1. InAl3AsSb3 [Pm]: r2SCAN meta-GGA unit cell dimension a 7.522 Å, cell parameter along the b axis 4.340 Å, c-axis length 7.548 Å
2. InSc2Zr [I-4m2], (100) face, d_slab = 4.3 Å: DFT (PBEsol) near-Fermi-level density of states (DOS, window half-width ≈ 0.2 eV) 1.647 states/eV per atom
3. CaRh2Al2 [P4/nmm], (100) surface, 6.4 Å film: DFT (PBEsol) vacuum work function 4.07 eV
4. cubic perovskite strontium metasilicate, neutral Sr antisite on the Si site, 40 atoms/cell: r2SCAN meta-GGA theoretical widest band gap in the vicinity of the Fermi level 5.768 eV, theoretical energy gap between occupied and unoccupied states 0.000 eV
5. H4Na2Pd [I4/mmm], (101) face, d_slab = 12.3 Å: DFT (PBEsol) ionization energy 5.02 eV
6. Al2SeSi [I-42d], Ge incorporated on the Si sublattice, 1 in every 8 substituted: DFT (PBEsol) substitution energy -0.24 eV
7. molybdenum diphosphide (MoP2) [Cmc21], Ta incorporated on the Mo sublattice, 1 in every 12 substituted: DFT (PBEsol) near-Fermi-level density of states (DOS, window half-width ≈ 0.4 eV) 0.209 states/eV per atom
8. calcium tellurate (CaTeO4) [P2/c], Sc incorporated on the Ca sublattice, 1 in every 8 substituted: DFT (PBEsol) theoretical widest band gap in the vicinity of the Fermi level 1.782 eV, theoretical energy gap between occupied and unoccupied states 0.000 eV